Calculated properties

Compound  Symmetry  System  Functional  Result
1T-SnSeS  -  calculated at 300 K  r²SCAN+rVV10  median group speed of heat-carrying modes in the direction of best heat conduction 2.4 km/s; median heat-carrier lifetime in the most thermally conductive direction 14 ps
germanium telluride  Pnma  calculated at 300 K  r²SCAN+rVV10  median group speed of heat-carrying modes in the direction of poorest heat conduction 0.87 km/s; median lifetime of heat-carrying phonons along the direction of lowest thermal conductivity 15 ps
K₂Hf₃OF₁₂  R3̄m  calculated at 300 K  DFT (r2SCAN)  median group speed of heat-carrying modes in the direction of poorest heat conduction 1.1 km/s; median lifetime of heat-carrying phonons along the direction of lowest thermal conductivity 9.1 ps
MgIrO₄  Pnc2  calculated at 600 K  DFT (r2SCAN)  median group speed of heat-carrying modes in the direction of poorest heat conduction 2.3 km/s; median lifetime of heat-carrying phonons along the direction of lowest thermal conductivity 13 ps
GaRhS₃  Pnma  calculated at 600 K  DFT (r2SCAN)  median group speed of heat-carrying modes in the direction of poorest heat conduction 1.6 km/s; median lifetime of heat-carrying phonons along the direction of lowest thermal conductivity 35 ps
InMoO4  Cmmm  at 300 K  r²SCAN+U  median group speed of heat-carrying modes in the direction of best heat conduction 3.3 km/s; median heat-carrier lifetime in the most thermally conductive direction 4.3 ps
CrAsSe4  C2/m  at 600 K  r²SCAN+rVV10  median group speed of heat-carrying modes in the direction of best heat conduction 2.1 km/s; median heat-carrier lifetime in the most thermally conductive direction 5.4 ps
V₅Se₄  C2/m  calculated at 600 K  DFT (r2SCAN)  median group speed of heat-carrying modes in the direction of poorest heat conduction 1.6 km/s; median lifetime of heat-carrying phonons along the direction of lowest thermal conductivity 8.1 ps